Simulation summary

According to rev-vdW-DF2, the reaction Si3H8* → SiH3SiH2* + SiH3* on Si-terminated TaSi2(10-12) precovered with 11.8 Si per nm² (1.53 nm² cell) has a d(Si–Si) at the saddle point for the bond being cleaved of 2.59 Å, a magnitude of the imaginary frequency at the transition state in the rigid-slab approximation of 156 cm-1, a total net Bader charge of the adsorbed species in the TS geometry of 0.01 e and a zero-point energy correction to the forward activation energy of -0.03 eV.

At the rev-vdW-DF2 level, the reaction Si2H6* → 2 SiH3* on Si-terminated C54-TiSi2(111) precovered with 5.9 I per nm² (1.36 nm² cell) (remark: the layer has a lower arrangement that the search missed; the saddle has no imaginary mode on a rigid slab; the surface itself rearranges; the layer rearranges into a higher form than its reference, and a lower one may exist) shows a d(Si–Si) at the saddle point for the bond being cleaved of 2.96 Å, a total net Bader charge of the adsorbed species in the TS geometry of -0.37 e and a zero-point energy correction to the forward activation energy of 0.03 eV.